DFT results

NbMo4SSe9 in Cm, atomically thin sheet, 1-layer / rVV10 (remark: doubtful) / work function Φ 5.5 eV
AuInBi(11-20) surface in P63mc, 9.0 Å thick / DFT (r2SCAN) / work function Φ 3.8 eV